Calculations on an O atom (bonded to 2 In and 1 Zn; 3.30 Å from the defect) at an O vacancy (charge 0; the missing O was bonded to 3 In; nearest metals In at 1.7 Å, In at 2.0 Å, In at 2.6 Å, Zn at 3.3 Å and In at 3.6 Å) in amorphous InGaZnO_x (In/Ga/Zn molar ratio 3/1/1) with HSE06 on r²SCAN geometries (remark: such values missed their lab check; a learned potential made the glass) yield a NQCC C_Q for ¹⁷O of -5.34 MHz.
With LAK on r²SCAN geometries, we obtain for an O atom (bonded to 1 In and 2 Ga at 1.88 to 2.17 Å) in amorphous InGaZnO_x (In/Ga/Zn molar ratio 1/3/2) (pristine structure from quench run 3) (remark: such values missed their lab check; a learned potential made the glass) a NQCC C_Q for ¹⁷O of 2.94 MHz.
With r²SCAN, we obtain for an O atom (bonded to 2 In and 1 Zn; to 2 In, 1 Ga and 1 Zn without the defect; 2.65 Å from the defect) at an O vacancy (charge 0; the missing O was bonded to 2 In, 1 Ga and 1 Zn; nearest metals Zn at 1.5 Å, In at 1.9 Å, Ga at 2.1 Å, In at 3.0 Å and Ga at 3.6 Å) in non-crystalline InGaZnO₄ formed by cooling at 3 kelvin per picosecond (remark: such values missed their lab check; a learned potential made the glass; includes a lasting rearrangement of the glass; the sign means little, as η is near 1) a NQCC C_Q for ¹⁷O of 2.94 MHz and an asymmetry parameter η of the electric field gradient tensor of 0.95.
With HSE06 on r²SCAN geometries, we obtain for an O atom (bonded to 3 Zn; 3.00 Å from the defect) at an O vacancy holding one H (charge +1; as H on metal; the missing O was bonded to 1 In, 2 Ga and 1 Zn; nearest metals Zn at 1.9 Å, In at 2.0 Å, Ga at 2.4 Å, Ga at 2.9 Å and Ga at 3.2 Å) in amorphous InGaZnO_x (In/Ga/Zn molar ratio 1/2/1) (remark: such values missed their lab check; a learned potential made the glass; includes a lasting rearrangement of the glass) a NQCC C_Q for ¹⁷O of 3.43 MHz.
Calculations on an O atom (bonded to 2 In and 1 Ga; 3.12 Å from the defect) at an O vacancy holding one H (charge +1; as H on metal; the missing O was bonded to 3 In and 1 Ga; nearest metals In at 2.2 Å, In at 2.2 Å, In at 2.3 Å, Ga at 2.4 Å and In at 3.1 Å) in amorphous InGaZnO_x (In/Ga/Zn molar ratio 4/1/1) with LAK on r²SCAN geometries (remark: such values missed their lab check; a learned potential made the glass) yield a NQCC C_Q for ¹⁷O of 4.61 MHz.
With r²SCAN, we obtain for an O atom (bonded to 1 In, 1 Ga and 1 Zn; 3.08 Å from the defect) at interstitial H (charge -1; as H on metal; nearest metals Zn at 1.5 Å, Ga at 2.1 Å, In at 2.6 Å, In at 3.2 Å and Ga at 3.5 Å) in amorphous InGaZnO_x (In/Ga/Zn molar ratio 2/1/1) (remark: such values missed their lab check; a learned potential made the glass; usually not the lowest form at this charge; the sign means little, as η is near 1) a NQCC C_Q for ¹⁷O of -2.31 MHz and an asymmetry parameter η of the electric field gradient tensor of 0.96.
With LAK on r²SCAN geometries, we obtain for an O atom (bonded to 3 In; 3.56 Å from the defect) at an O vacancy holding one H (charge +1; as H on metal; the missing O was bonded to 2 In and 1 Ga; nearest metals Ga at 2.0 Å, In at 2.4 Å, In at 2.7 Å, In at 3.1 Å and In at 3.3 Å) in amorphous InGaZnO_x (In/Ga/Zn molar ratio 10/1/1) (remark: such values missed their lab check; a learned potential made the glass) a NQCC C_Q for ¹⁷O of 4.29 MHz.
With HSE06 on r²SCAN geometries, we obtain for an O atom (bonded to 3 In and 1 Zn; 3.77 Å from the defect) at interstitial H (charge -1; as H on metal; nearest metals Ga at 1.8 Å, Zn at 1.9 Å, In at 2.0 Å, Ga at 3.3 Å and Zn at 3.7 Å) in amorphous InGaZnO_x (In/Ga/Zn molar ratio 2/2/1) (remark: such values missed their lab check; a learned potential made the glass; usually not the lowest form at this charge) a NQCC C_Q for ¹⁷O of 2.58 MHz.
Calculations on an O atom (bonded to 3 In; to 4 In without the defect; 2.59 Å from the defect) at interstitial H (charge -1; as a hydroxyl; nearest metals In at 2.7 Å, In at 2.9 Å, In at 2.9 Å, In at 3.0 Å and In at 3.2 Å) in In₂O₃ (amorphous) with HSE06 on r²SCAN geometries (remark: such values missed their lab check; a learned potential made the glass; the structure isn't a minimum in HSE06; it may ionize in a larger cell; metals trap two of the electrons, and in HSE06 such forms are almost never as stable as charge +1; includes a lasting rearrangement of the glass) yield a NQCC C_Q for ¹⁷O of -2.33 MHz.
With HSE06 on r²SCAN geometries, we obtain for an O atom (bonded to 2 Ga and 1 Zn at 1.81 to 1.99 Å) in amorphous InGaZnO_x (In/Ga/Zn molar ratio 1/4/1) (pristine structure from quench run 1) (remark: such values missed their lab check; a learned potential made the glass) a NQCC C_Q for ¹⁷O of 5.24 MHz.
Calculations on an O atom (neighbours Ga at 1.77 Å (which has 4 O), Ga at 1.80 Å (4 O); 2.2 Å from the defect) at an O vacancy (charge +2; the missing O was bonded to 1 In and 2 Ga; nearest metals Ga at 2.0 Å, In at 2.4 Å, Ga at 2.5 Å, Ga at 3.4 Å and Ga at 3.7 Å) in amorphous In-Ga oxide (In:Ga = 1:5) with LAK on r²SCAN geometries (remark: such values missed their lab check; a learned potential made the glass; the structure isn't a minimum in HSE06; includes a lasting rearrangement of the glass) yield a NQCC C_Q for ¹⁷O of -6.60 MHz and an asymmetry parameter η of the electric field gradient tensor of 0.71.
Calculations on an O atom (bonded to 1 In and 2 Zn; 2.78 Å from the defect) at interstitial H (charge -1; as H on metal; nearest metals In at 1.8 Å, In at 1.9 Å, Zn at 2.2 Å, Zn at 2.9 Å and Zn at 3.2 Å) in amorphous InGaZnO_x (In/Ga/Zn molar ratio 1/1/2) with LAK on r²SCAN geometries (remark: such values missed their lab check; a learned potential made the glass; usually not the lowest form at this charge; includes a lasting rearrangement of the glass; the sign means little, as η is near 1) yield a NQCC C_Q for ¹⁷O of 2.96 MHz.
With LAK on r²SCAN geometries, we obtain for an O atom (bonded to 2 In, 1 Ga and 1 Zn; 3.76 Å from the defect) at an O vacancy (charge 0; the missing O was bonded to 2 In and 2 Ga; nearest metals In at 2.1 Å, In at 2.1 Å, Ga at 2.1 Å, Ga at 2.4 Å and In at 3.5 Å) in amorphous InGaZnO_x (In/Ga/Zn molar ratio 3/2/1) (remark: such values missed their lab check; a learned potential made the glass) a NQCC C_Q for ¹⁷O of 1.99 MHz.
Calculations on an O atom (bonded to 1 Ga and 2 Zn; 2.90 Å from the defect) at interstitial H (charge -1; as H on metal; nearest metals In at 2.0 Å, In at 2.1 Å, In at 2.3 Å, Zn at 2.8 Å and Ga at 3.4 Å) in amorphous InGaZnO_x (In/Ga/Zn molar ratio 5/1/3) with HSE06 on r²SCAN geometries (remark: such values missed their lab check; a learned potential made the glass; usually not the lowest form at this charge) yield a NQCC C_Q for ¹⁷O of 4.93 MHz.
With r²SCAN, we obtain for an O atom (bonded to 2 In and 2 Zn; 3.95 Å from the defect) at an O vacancy holding one H (charge +1; as H on metal; the missing O was bonded to 2 In and 2 Zn; nearest metals In at 2.1 Å, Zn at 2.2 Å, Zn at 2.6 Å, In at 2.6 Å and Zn at 3.3 Å) in non-crystalline In-Zn oxide of metal composition In:Zn = 2:1 (remark: such values missed their lab check; a learned potential made the glass) a NQCC C_Q for ¹⁷O of 1.98 MHz and an asymmetry parameter η of the electric field gradient tensor of 0.76.
Calculations on an O atom (neighbours Ga at 1.86 Å (which has 4 O), Zn at 2.03 Å (3 O), In at 2.15 Å (6 O), Zn at 2.45 Å (5 O); 3.5 Å from the defect) at an O vacancy holding one H (charge -1; as H on metal; the missing O was bonded to 2 In and 2 Zn; nearest metals Zn at 1.8 Å, In at 2.0 Å, Zn at 2.3 Å, In at 2.7 Å and In at 3.7 Å) in amorphous InGaZnO_x (In/Ga/Zn molar ratio 5/1/6) with LAK on r²SCAN geometries (remark: such values missed their lab check; a learned potential made the glass; it may ionize in a larger cell; metals trap two of the electrons, and in HSE06 such forms are almost never as stable as charge +1) yield a NQCC C_Q for ¹⁷O of 4.01 MHz and an asymmetry parameter η of the electric field gradient tensor of 0.75.